BaCdAg2Te2F2 [P4mm, #99] / mTASK / calculated bandgap 0.20 eV
Co2PtPd [P4/mmm, #123], uniaxial strain ε = -1% along [001] / PBEsol / near-Fermi-level density of states (DOS, window half-width ≈ 0.2 eV) 1.191 states/eV per atom / spin polarization ratio near the Fermi energy -71.10 % / largest local spin magnetic moment μ_spin 1.878 Bohr magnetons / orbital moment of the most magnetic element 0.099 Bohr magnetons / σ_uniaxial (tensile > 0) -2.136 GPa